First-principles data

When the etch step *Ga + *OH + HCl(g) → *Ga-Cl + H2O(g) (HCl turning OH into H2O) on GaN(10-10), with one OH on each top Ga and one H on each top N (0.99 nm² cell) is calculated with r2SCAN+rVV10 (remark: the saddle covers only a later part of the step; charges from the smooth valence density), the Bader charge on the reacting Ga in the TS is 1.66 e, the Bader charge on the reacting O in the TS is -1.34 e, the Bader charge on the reacting Cl in the TS is -0.67 e and the Bader charge on the reacting H in the TS is 0.64 e.